DFT (r2SCAN) gives orthorhombic CaNb2N4 (Cmcm) a NN Nb–N separation of 1.96 angstrom and a NN Ca–N separation of 2.35 angstrom.